DFT results

r2SCAN+rVV10 run on Si(100)-(2×1):H with one H per dimer atom, etch step (*Si)2SiI2 + HI(g) → (*Si)SiI3 + *SiH (HI breaking the Si-Si back bond; once the site has reacted with 1 HI), cell area 1.18 nm² (remark: its k-points omit Γ, so the gap may be too wide) finished: highest occupied level of the slab (before the step, relative to vacuum) = -5.34 eV, lowest unoccupied level of the slab (before the step, relative to vacuum) = -3.60 eV
r2SCAN+rVV10 run on Si₃N₄ (amorphous, surface F: 4.3 nm⁻², surface NH: 4.3 nm⁻²), etch step (*N)SiF3 + CF4(g) → *N(CF3) + SiF4(g) (CF4 breaking the last Si-N back bond; once the site has reacted with 2 HF), initial d(Si-F) = 1.57, 1.58, 1.58 Å and d(Si-N) = 1.67 Å at the reacting Si, 1.67 Å bond broken, cell area 1.16 nm² (remark: one patch of a glass that a learned potential made; one site of one small amorphous model; the surface is metastable, as it has a lower form) finished: highest occupied level of the slab (before the step, relative to vacuum) = -6.19 eV, lowest unoccupied level of the slab (before the step, relative to vacuum) = -1.97 eV
r2SCAN+rVV10 run on hydroxylated α-cristobalite SiO₂(101) (4.9 OH/nm², single silanols), etch step (*O)Si(CH3)3 + HF(g) + H2O(g) → *OH + H2O(g) + SiF(CH3)3(g) (HF breaking the last Si-O back bond, with H2O as the proton's relay), cell area 1.63 nm² finished: highest occupied level of the slab (after the step, with any gaseous product gone, relative to vacuum) = -8.33 eV, lowest unoccupied level of the slab (after the step, with any gaseous product gone, relative to vacuum) = -1.61 eV, change in the cell's outward dipole (after the step, with any gaseous product gone, from the surface before the step) = -0.24 e Å
r2SCAN+rVV10 run on hydrogen-passivated Si₀.₅Ge₀.₅(100)-2×1 surface with a single H bonded to every dimer atom, etch step (*Ge)2(*SiH)Ge• + C2F6(g) → (*Ge)2(*SiH)GeF + CF3(CF2)(g) (the dangling bond taking F from C2F6), cell area 1.22 nm² (remark: its k-points omit Γ, so the gap may be too wide; one random arrangement of the alloy) finished: highest occupied level of the slab (before the step, relative to vacuum) = -4.99 eV, lowest unoccupied level of the slab (before the step, relative to vacuum) = -4.10 eV, highest occupied level of the slab (after the step, with any gaseous product gone, relative to vacuum) = -5.38 eV